Computed values

Compound, Space group, experimental value, Method, Theoretical band gap [eV]
AgF, P63/mmc, "AgF (phase not stated): band gap = 2.8 eV (single crystal, indirect)", r2SCAN, 0.24